Calculated properties

Within r²SCAN+rVV10, TiO(SO4) (space group C2/c) is found to have a magnetization M of 0.0 μB/atom.
Within r2SCAN, Tb2SeS2 (space group Pnma) is found to have a formation enthalpy of -2.3 eV per atom.
Within r²SCAN with the coupling to phonons, B₂NbTi (space group #38) is found to have a Sommerfeld coefficient γ (r2SCAN, SOC-corrected where applicable) of 5.08 mJ/(mol K²).
BaGeO₆Te (space group #188) was studied in HSE06, where its calculated minimum vertical gap between the valence and conduction bands equals 5.26 eV and its calculated energy gap including spin-orbit interaction equals 4.95 eV.
Within r2SCAN, Ga₃N₃OZn (space group #1) (remark: without LO-TO splitting) is found to have a maximum zone-center phonon frequency (no LO-TO splitting) of 729 1/cm.
Within Meep, on r²SCAN, BiIn₂O₅ (space group #15) is found to have a 248 nm extinction ratio as a wire-grid polarizer of 13.2 dB and a wire-grid transmission for the passed polarisation at 248 nm of 62 %.
Within r²SCAN+rVV10, Mg2RhGe (space group P63/mmc) is found to have a ρ of 5.43 g cm⁻³, an energy relative to the most stable decomposition products of -6 meV atom⁻¹, an E_coh of 3.89 eV per atom and an electronic DOS g(EF) of 0.25 per eV per atom.
InLaNi₅ (space group #194) was studied in r2SCAN, where its formation enthalpy equals -0.3 eV per atom.
MgIn2GeN4 (space group I-42m) was studied in r²SCAN+rVV10, where its modulus of rigidity equals 69 GPa and its Young's modulus E equals 179 GPa.
Within linear response in r²SCAN, Ba2Pd7 (space group R-3m) is found to have an electron-phonon coupling constant of 0.35.
inverse spinel NFO(013) surface (space group #74) was studied in r2SCAN (remark: may be polar), where its surface energy γ equals 1.6 J/m^2.
Al₇La₂ (space group #164) was studied in phonons alone in r²SCAN, at 300 K, where its electron λ_mfp (300 K, r2SCAN) equals 8.8 nm.